Calculated properties

Formula, Symmetry, System, Method, Remark, Result, expt.
VGaCGe, #156, -, DFT-PBE, -, density of states within about 0.2 eV of the Fermi energy 0.621 states/eV per atom; average v_F 2.874 10⁵ m/s; degree of spin polarisation around E_F 37.36 %; highest spin magnetic moment among all atomic sites 0.481 Bohr magnetons, -
Fe2BiTiO6, #146, at 9 GPa, PET-OMat-S (machine-learned potential), -, volume 11.4 Å³ per atom, -
Cd2SSe, #156, +1% uniaxial strain along [11-20], PET-MAD-S 1.6 (machine-learned potential), -, strain energy 0.355 meV/atom; uniaxial stress (tension positive) 0.450 GPa, -
Ge3Si7, #160, on the lattice of Sn3Si7, DFT-HSE06, -, computed band gap 1.17 eV, "Si0.70Ge0.30 (alloy, amorphous): optical gap 1.5 eV (film, hydrogenated amorphous alloy)"
MoTiPdSe6, -, sheet, DFT-PBE, doubtful, electron work function 5.26 eV, -
NiSrBaAsO6, #119, -, DFT-PBEsol, doubtful, density of states within about 0.4 eV of the Fermi energy 0.439 states/eV per atom, -
Si2GeSn, #115, -2.4% biaxial strain in the (001) plane, DFT-PBE, without LO-TO splitting, highest Γ-point phonon frequency 380 1/cm, -
NbPtS4, C2/m, at 0.5 GPa, DFT (LDA), -, volume 17.9 Å³ per atom, -
VTaN2, #38, "+1.6% biaxial strain in the (001) plane, other dimensions held", PET-OMat-S (machine-learned potential), -, strain energy 12.59 meV/atom; mean in-plane normal stress in the tension-positive convention 12.35 GPa, -
EuSiCO, #156, -, LAK, -, density of states within about 0.2 eV of the Fermi energy 0.793 states/eV per atom; average v_F 1.840 10⁵ m/s; degree of spin polarisation around E_F 68.54 %; highest spin magnetic moment among all atomic sites 6.067 Bohr magnetons, -
Cs3RbFeO3, P-1, -, PBE+U, -, volume 27.1 Å³ per atom, -
AlInScN3, #8, -2.4% biaxial strain in the (001) plane, PET-OMAD-S (machine-learned potential), -, volume 12.9 Å³ per atom, -
CdI2, -, sheet, DFT-r2SCAN, -, E_vac − E_CBM 3.43 eV, -
Bi2Se2Te, -, "sheet, -0.8% biaxial strain in its plane", DFT-r2SCAN, -, E_vac − E_CBM 4.46 eV, -
Cu3In, P-3m1, at 6 GPa, r2SCAN+rVV10, -, average v_F 8.860 10⁵ m/s, -
NbHfGe2Si2, #5, -, MACE-MPA-0 (machine-learned potential), without LO-TO splitting, highest Γ-point phonon frequency 309 1/cm, -